Within PBE0, copper gallium aluminum oxide (Cu$_2$GaAlO$_4$) in P$\bar{3}$m1 (+1% [11$\bar{2}$0] uniaxial strain) is found to have a calculated E$_g$^dir of 4.640 eV.
In the lab, unstrained Mo2N (tetragonal, I41/amd) shows a = 4.21, c = 8.06 Å. In the lab, unstrained Mo2N (β, tetragonal, I41/amd) shows a density of 9.3 g/cm³. beta-dimolybdenum nitride (biaxially strained by -3% in the (001) plane) was studied in DFT-PBEsol, where its a-axis lattice constant equals 4.089 angstrom, its cell length c equals 8.200 angstrom, its D$_{calc}$ equals 9.974 g/cm³, its mean NN distance equals 2.045 angstrom, its minimum distance from N to its nearest neighbors equals 2.045 angstrom and its longest N bond length in the first coordination shell equals 2.107 angstrom.
tantalum niobium phosphide (TaNbP$_2$) in Pmc2$_1$ was studied in DFT-PBEsol, where its D$_{calc}$ equals 8.963 g/cm³ and its mean NN distance equals 2.521 angstrom.
Within MACE-MPA-0 (machine-learned potential), vanadium iron germanide (V$_6$FeGe) in Pm$\bar{3}$ is found to have a softest optical mode frequency at q = 0 (negative if unstable) of 107.6 cm-1.